W in Im-3m, Cr on W's site at the coherent twin boundary on (112); DFT-r2SCAN; magnetic moment of the chromium atom on the lattice site closest to the fault 1.51 μB
niobium disilicide (NbSi$_{2}$) in P6$_{2}$22, Cr substituting for Nb; PBEsol on r2SCAN geometries; magnetic moment on the Cr atom 0 μB
TiAlN2 in I41/amd, Cr on Al's site, an ordered alloy; optB86b-vdW on r2SCAN geometries; magnetic moment on the Cr atom 1.37 μB
V2AlC in P63/mmc, Cr on V's site; PBEsol on r2SCAN geometries; magnetic moment on the Cr atom 0 μB
Mo$_{3}$Al in Pm$\bar{3}$n, Cr diffusion by exchange with a vacancy, substitutional on the Mo site, paired with V_Mo; RPBE on r2SCAN geometries; magnetic moment of Cr at the transition state 0 μB
zirconium boride (ZrB$_{2}$) in P6/mmm, one added atom of chromium, B-site kick-out, with the displaced B kept in the cell; DFT-r2SCAN; magnetic moment on the Cr atom 2.23 μB; relaxation volume 25.4 Å^3; shortest Cr-B interatomic distance 1.99 Å
Ti5Si3 in P63/mcm, interstitial Cr; RPBE on r2SCAN geometries; magnetic moment on the Cr atom 1.62 μB
zirconium disilicide (ZrSi$_{2}$) in Cmcm, Cr diffusion by exchange with a vacancy, replacing Zr, paired with a vacancy on the Zr sublattice, axis lengths c < a < b; RPBE on r2SCAN geometries; magnetic moment of Cr at the transition state 1.83 μB